Computed values

Crystal  Space group  Case  expt.  Method  Remark  Result
wurtzite CdS  P63mc  indium-on-cadmium substitution  CdS (P63mc): defect level below the conduction band = 33.8 meV (for In, donor, Cd site)  HSE06 + a hydrogenic model with r2SCAN's band mass  this method missed its lab check  transition level above valence band (+1/0) 2.20 eV; transition level below conduction band (+1/0) 0.03 eV
clean amorphous Al2O3  -  surface Al atom (bonded to 4 O, and to F of the adsorbate; 2.4 Å below the adsorbate-free surface's top heavy atom) beside intact adsorbed HF, surface coverage 0.90 nm⁻²  -  r2SCAN+rVV10  one small patch, and a learned potential made the glass; at best metastable, as a reacted form is lower  shortest bond length Al-O 1.77 Å; longest bond length Al-O 1.90 Å; bond length Al-F (to the adsorbate) 2.06 Å
amorphous multicomponent oxide with In, Ga and Zn cations in a mole ratio of 2:1:1  -  Zn atom (neighbours O at 1.92, 1.99, 2.02 and 2.19 Å; nearest metal Zn at 2.88 Å; 1.98 Å from the defect) at an O vacancy (charge +1; the missing O was bonded to 2 In and 2 Zn; nearest metals Zn at 1.9 Å, Zn at 2.0 Å, In at 2.4 Å, In at 2.5 Å and Ga at 3.3 Å)  -  HSE06 on r2SCAN geometries  not checked against measurements; a learned potential made the glass; it may ionize in a larger cell; the isotropic part lacks core polarization; this form is never the stable one in HSE06  isotropic ⁶⁷Zn hyperfine coupling 73.2 MHz; principal ⁶⁷Zn hyperfine value (smallest in size) 69.5 MHz; principal ⁶⁷Zn hyperfine value (middle in size) 71.1 MHz; principal ⁶⁷Zn hyperfine value (largest in size) 79.0 MHz
zinc blende GaN with Sr on 8.33% of the cation sites and Sn on 8.33% of the cation sites  -  stress-free, one quasi-random Ga40Sr4Sn4N48 cell  -  r2SCAN+rVV10  -  effective coordination number of Ga 4.0; mean bond length of Ga 1.957 Å; effective coordination number of Sn 4.0; mean bond length of Sn 2.063 Å; effective coordination number of Sr 4.0; mean bond length of Sr 2.382 Å
gas-phase ion-pair process e⁻ + SiF(OH) → SiF⁺ + OH⁻ + e⁻  -  -  -  ωB97M-V//ωB97X-D3(BJ)  not checked against measurements  thermochemical threshold energy at 0 K 11.02 eV
free-standing (111) slab of monoclinic (P21/c) HfO2 with 5 cation layers  -  after adsorption of 6 H2O per 49 Å² on each of the two surfaces  -  r2SCAN+rVV10  not checked against measurements; some molecules are loosely bound and turn easily; sensitive to the arrangement of H; the k-mesh can miss a band edge  electron affinity (from the bulk band edge, mean of both faces) 1.46 eV
amorphous InGaZnO4 of low density (5.53 g/cm³)  -  In atom (bonded to 6 O at 2.08 to 2.55 Å), defect-free, quenched sample 1  -  HSE06 on r2SCAN geometries  such values missed their lab check, which had only other elements; a learned potential made the glass  quadrupole coupling C_Q of ¹¹⁵In -235 MHz
H-terminated Si(110) (one H per surface Si atom)  -  etch step (*Si)(*SiH)SiF2 + HF(g) + NH3(g) → (*Si)SiF3 + *SiH2 + NH3(g) (HF breaking the Si-Si chain bond, with NH3 as the proton's relay; once the site has reacted with 1 HF), computational cell spanning 1.25 nm² in the surface plane  -  r2SCAN+rVV10  not checked against measurements  co-adsorption energy of both molecules before reaction (negative if bound) -1.00 eV; reaction energy (from the separated reactants to the separated products) -0.92 eV; reaction energy (from the separated reactants to the adsorbed products, before desorption) -1.13 eV; desorption energy of the gaseous product 0.21 eV
CH3NH2* fragmentation step giving CH3* + NH2* on an Mo(110) slab  -  -  -  r2SCAN+rVV10//rev-vdW-DF2  the same calculation in rev-vdW-DF2 missed its lab check; a lower path, on which other bonds change too, may exist; probably too high; only an estimate, as no saddle converged  activation barrier from the adsorbed reactant 1.45 eV; energy of the transition state relative to the gas-phase reactant 0.06 eV
SiH4 adsorbed on Rh(111) precovered with 4.0 Cl per nm²  -  1.01 nm² cell  -  rev-vdW-DF2  an adsorbed state may be short-lived; it may split as it lands  net Bader charge on the adsorbate 0.10 e; work function change on adsorption -0.34 eV; highest harmonic wavenumber of the adsorbate 2204 cm-1
gas-phase reaction As(NHMe)3 → AsH(NHMe)2 + HN=CH2  -  -  -  transition-state theory on r2SCAN-D4//PBE0-D3(BJ)  not checked against measurements  log10 of the high-pressure rate constant in s⁻¹ (200 °C) -8.0; log10 of the high-pressure rate constant in s⁻¹ (300 °C) -4.3; log10 of the high-pressure rate constant in s⁻¹ (400 °C) -1.7
Hf(NEt2)4 adsorbed on α-cristobalite SiO2(101) with 4.9 single silanols per nm²  -  coverage 0.61 per nm², reacted: HfC16H41N4 (with H from the surface, on O)  -  RPBE-D3//r2SCAN+rVV10  the same calculation in r2SCAN+rVV10 missed its lab check; other products may be lower  reactive adsorption energy from the gas (negative if exothermic) -1.69 eV
free pair of neutral mercury atoms  -  most stable electronic state found, E = 0 for the dissociated atoms  -  scalar-relativistic LDA  not checked against measurements  interaction energy (0.45 Å apart) 8288.7 eV; interaction energy (0.5 Å apart) 5768.5 eV; interaction energy (0.6 Å apart) 3035.3 eV; interaction energy (0.7 Å apart) 1717.3 eV; interaction energy (0.8 Å apart) 1013.9 eV; interaction energy (0.9 Å apart) 620.5 eV
gas-phase dissociative electron attachment e⁻ + SnMe2 → SnMe + CH3⁻  -  -  -  B2GP-PLYP-D3(BJ)//ωB97X-D3(BJ)  not checked against measurements  thermochemical threshold energy at 0 K 2.36 eV
hydrogen interstitial near the heterointerface of an amorphous Al2O3 film on amorphous InGaZn4O7  -  distance to interface 2 = 1.7 Å, in a-InGaZn4O7, CN(O) = 1 at q = +1, CN(Zn) = 2 at q = -1  -  r2SCAN  one site in one model; its depth differs with its charge; the same calculation in HSE06 missed its lab check  effective correlation energy U (charge 0) -3.44 eV
Pca2₁ ZrO2 with 3.12% Mg on cation sites, compensated by vacancies on 1.56% of O sites  -  (001) film, +1% biaxial strain, Zr31MgO63 SQS cell, homogeneous polarization switching via Pbcm with O crossing the cation planes  -  HSE06 on r2SCAN+rVV10 geometries  -  theoretical band gap (at the transition state) 4.80 eV
hydroxylated wurtzite ZnO(0001), with 5.6 bridging OH per nm², after replacing 1.8 OH per nm² by Cl  -  1.08 nm² cell  -  r2SCAN+rVV10  a rebuilt layer, which a real surface needn't reach; the polar slab has an unscreened field  mean Bader charge (added Cl bonded to 2 Zn) -0.69 e; mean Cl-Zn bond length (added Cl bonded to 2 Zn) 2.486 Å
reaction MoSF2(g) → MoSF(g) + F(g)  -  -  -  CCSD(T)//ωB97X-D3(BJ)  not checked against measurements; some of this molecule's thresholds have a large triples correction  bond dissociation energy at 0 K 5.28 eV
SrTiO3  Pm-3m  cubic perovskite structure, in tension along [110], other stresses relaxed  -  RPBE  in r2SCAN the structure is unstable, or nearly so, even before it's strained  true tensile stress (at 30% tensile strain) 43.5 GPa; true tensile stress (at 32.5% tensile strain) 44.6 GPa; true tensile stress (at 35% tensile strain) 45.6 GPa; true tensile stress (at 37.5% tensile strain) 45.9 GPa; true tensile stress (at 40% tensile strain) 46.0 GPa; true tensile stress (at 42.5% tensile strain) 45.9 GPa
gas-phase dissociation Zr(MeCp)Me(OMe)⁻ → Zr(MeCp)Me⁻ + OCH3  -  -  -  ωB97M-V//ωB97X-D3(BJ)  not checked against measurements; a ground state's spin is unsure  dissociation energy at 0 K 4.95 eV
amorphous SiCN:H with a hydrogen content of 39 at.% (simulation cell Si36N22C28H54)  -  reaction Si-H + CH3OH → Si-OCH3 + H2 of one molecule with one Si-H bond, one representative 1.49 Å bond, attacked Si coordinated by 2 H and 2 C, leaving H by 1 Si  -  r2SCAN on r2SCAN+rVV10 geometries  the same calculation in r2SCAN+rVV10 missed its lab check on reaction energies; the glass is a bond-switching model  reaction energy (from the free gas and the empty glass, with the by-product removed to the gas, negative if favourable) -0.74 eV
amorphous oxide of In and Ga in the atomic ratio 1:2  -  O atom (bonded to 3 Ga; 3.17 Å from the defect) at interstitial H (charge -1; as a hydroxyl; nearest metals In at 2.6 Å, In at 2.8 Å, Ga at 2.9 Å, Ga at 3.0 Å and Ga at 3.4 Å)  -  HSE06 on r2SCAN geometries  such values missed their lab check; a learned potential made the glass; metals trap two of the electrons, and in HSE06 such forms are almost never as stable as charge +1  quadrupole coupling C_Q of ¹⁷O 3.08 MHz
beta-Si3N4  P63/m  mercury-on-silicon substitution, total spin moment of 1 μB in the -1 charge state and 0 μB in the -2 charge state  -  r2SCAN  -  mass-weighted displacement ΔQ between the charge states (-1/-2) 0.76 amu^½ Å; largest displacement of an atom between the charge states (-1/-2) 0.07 Å
an O vacancy with added SH near the interface of amorphous SiO2 on amorphous InGaZnO4 (model 2)  -  1.2 Å into the amorphous InGaZnO4 from interface 1  -  r2SCAN  one site in one model; the defect moves or rebonds away from this site; a nearby site is lower; a lower structure may be missing; the passivant doesn't stay bonded at the defect; includes a wider rearrangement of the stack; not checked against measurements  passivation reaction energy (negative if exothermic) exchanging atoms with orthorhombic S8 and H2 molecules (Fermi level at mid-gap of amorphous InGaZnO4) -2.10 eV; passivation reaction energy (negative if exothermic) from H2S, releasing 1/2 H2 (Fermi level at mid-gap of amorphous InGaZnO4) -1.82 eV